Crystal	Space group	Case	Theory	DOS near E_F (about ±0.2 eV) [states/eV per atom]
tetragonal PbSnAs₂	I-42d	at the lattice parameters of CdSnAs₂	HISS	0.183